First-principles data

1. Br3 I3 Rb2 Sn1 (Fmm2): DFT (PBE) (remark: doubtful) direction-averaged hole mass m_h (harmonic mean) 0.847 m₀
2. ordered Hf₀.₅Zr₀.₅Se₂, atomically thin sheet, strained +3% along both in-plane axes: DFT (PBEsol) direction-averaged hole mass m_h (harmonic mean) 0.177 m₀, strain energy E_s 17.54 meV per atom, mean in-plane 2D stress (positive = tensile) 2.223 N/m
3. YScSi2O7 (C2): r2SCAN meta-GGA (remark: doubtful) direction-averaged hole mass m_h (harmonic mean) 2.328 m₀
4. ordered Sn₀.₅Ge₀.₅C₇ (P-4m2): DFT (PBE) direction-averaged hole mass m_h (harmonic mean) 0.371 m₀
5. In1 O3 Sc1 (R3c): DFT (PBE) direction-averaged hole mass m_h (harmonic mean) 1.798 m₀
6. Zn4Sn2SiGeN8 (P1), -2% biaxial strain in the (001) plane: PW91 direction-averaged hole mass m_h (harmonic mean) 0.470 m₀
7. MnS (Cmc21), +0.75% uniaxial strain along [100]: DFT-LDA direction-averaged hole mass m_h (harmonic mean) 1.228 m₀, largest single-site spin moment (m_max) 3.714 μB; vs observed: unstrained MnS (α, Fm-3m): ordered moment 5 μB (for Mn, low temperature, neutron diffraction)
8. O2 Sn1 Zn1 (Imma): r2SCAN meta-GGA direction-averaged hole mass m_h (harmonic mean) 0.891 m₀